K3Rb3H4Cl2 in C2 was studied in PET-MAD-S 1.6 (machine-learned potential), where its bulk modulus equals 15 GPa. CoNiCu in I4mm was studied in EAM (force field), where its bulk modulus equals 157 GPa. Within DFT (LDA), AuIn3P2Te2 in P-4m2 is found to have a bulk modulus of 63 GPa. MoCu3S4 in P-43m (on the lattice of MoCu3Se4) was studied in PET-OMat-S (machine-learned potential), where its bulk modulus equals 24 GPa. Ga2AlAs2P in P3m1 was studied in DFT (r2SCAN), where its bulk modulus equals 79 GPa. Within DFT (PBEsol), LaGeNbO6 in P-31c is found to have a bulk modulus of 148 GPa. Within PET-OMat-S (machine-learned potential), Fe3Ir in P4/mmm is found to have a bulk modulus of 181 GPa. Within MACE-MPA-0+D3(BJ) (machine-learned potential), Sn3PtS2Se6 in P2/m is found to have a bulk modulus of 40 GPa. Sc2TiN3 in Cmmm was studied in DFT (r2SCAN), where its bulk modulus equals 237 GPa. Mg4SnO5 in I4 was studied in MACE-MPA-0 (machine-learned potential), where its bulk modulus equals 96 GPa. Within DFT (LDA), Ba3SSe2 in P-3m1 is found to have a bulk modulus of 46 GPa. Within PET-MAD-S 1.6 (machine-learned potential), Pb2CdSnTe4 in Cmmm is found to have a bulk modulus of 40 GPa. Within MACE-MPA-0 (machine-learned potential), Ni3Ge4 in C2/m is found to have a bulk modulus of 122 GPa. Ag3Te6BrCl2 in P1 was studied in PET-OMat-S (machine-learned potential), where its bulk modulus equals 29 GPa. Na2ScCrO4 in P2/m was studied in MACE-MPA-0 (machine-learned potential), where its bulk modulus equals 114 GPa. ScOs2Ge2 in I4/mmm was studied in DFT (PBEsol), where its bulk modulus equals 173 GPa.